DFT results

CH2CCH adsorbed on Ir(100) was studied in rev-vdW-DF2, where its net Bader charge on the adsorbate equals -0.35 e, its work function change on adsorption (one adsorbate per 1.19 nm²) equals -0.47 eV and its highest harmonic wavenumber of the adsorbate equals 3102 cm-1. Within rev-vdW-DF2, Cp adsorbed on Al-terminated D023-ZrAl3(110) is found to have a net Bader charge on the adsorbate of -0.78 e, a work function change on adsorption (one adsorbate per 1.47 nm²) of -0.16 eV and a highest harmonic wavenumber of the adsorbate of 3133 cm-1. Co(CO) adsorbed on Al/Co-terminated CoAl(110) precovered with 6.6 CO per nm² (0.91 nm² cell) was studied in rev-vdW-DF2, where its net Bader charge on the adsorbate equals -0.28 e, its work function change on adsorption equals 0.07 eV and its highest harmonic wavenumber of the adsorbate equals 1988 cm-1. MoOF$_4$ adsorbed on CH$_3$-precovered Mo(110) with 7.1 CH$_3$ per nm² (lateral cell area: 1.12 nm²) was studied in rev-vdW-DF2 (remark: the layer rearranges into a higher form than its reference, and a lower one may exist), where its net Bader charge on the adsorbate equals -2.13 e, its work function change on adsorption equals 1.08 eV and its highest harmonic wavenumber of the adsorbate equals 559 cm-1.